{"formula": "SbSeI", "sg": "P3m1, No. 156", "xc": "rev-vdW-DF2", "theoretical direct gap E_g,dir [eV]": 1.173}
{"formula": "WMo2STe3Se2", "sg": "Cm", "case": "-3% biaxial strain in the (001) plane", "xc": "RS-DDH", "theoretical direct gap E_g,dir [eV]": 1.689}